First-principles data

B5 C1 Mg3 (space group Amm2, no. 38) was studied in PBE, where its V/N equals 9 A^3/atom.